Simulation summary

tetragonal CoTa$_2$ [I4/mcm]
functional: HSE06 hybrid DFT
lowest zone-centre optic mode frequency (negative when imaginary): 66.48 1/cm

tetragonal PbBa$_4$Te$_5$ [I4/mmm]
functional: r2SCAN meta-GGA
lowest zone-centre optic mode frequency (negative when imaginary): -64.25 1/cm

ZnHgSe2 [Cm]
functional: MACE-MPA-0 (machine-learned potential)
lowest zone-centre optic mode frequency (negative when imaginary): 18.74 1/cm

tetragonal RuW$_2$Ta$_3$ [P4/mmm]
functional: GGA-PBEsol
lowest zone-centre optic mode frequency (negative when imaginary): 80.98 1/cm
phonon-limited basal-plane resistivity at room temperature: 10.11 μΩ-cm
e-ph resistivity at room temperature (I ∥ c): 13.03 μΩ-cm
λ: 0.322
average distance an electron travels between collisions at room temperature: 11.59 nm

tetragonal BeCdSSe [P$\bar{4}$m2]
functional: r2SCAN meta-GGA
lowest zone-centre optic mode frequency (negative when imaginary): 47.40 1/cm
one-third of the trace of the high-frequency dielectric tensor: 5.752
zero-frequency electronic refractive index (directional average): 2.398
Δn (n$_e$ − n$_o$): 0.075

Ti3Pt [Pm-3n], at 4.5 GPa
functional: MEAM (force field)
lowest zone-centre optic mode frequency (negative when imaginary): 109.5 1/cm

tetragonal Ti$_3$NbC$_2$N$_2$ [I4/mmm]
functional: GGA-PBEsol
lowest zone-centre optic mode frequency (negative when imaginary): 180.2 1/cm
phonon-limited basal-plane resistivity at room temperature: 17.93 μΩ-cm
e-ph resistivity at room temperature (I ∥ c): 25.52 μΩ-cm
λ: 0.607
average distance an electron travels between collisions at room temperature: 4.774 nm

tetragonal ordered Mg$_{0.75}$Cd$_{0.25}$Te [P$\bar{4}$m2]
functional: DFT-LDA
lowest zone-centre optic mode frequency (negative when imaginary): 34.31 1/cm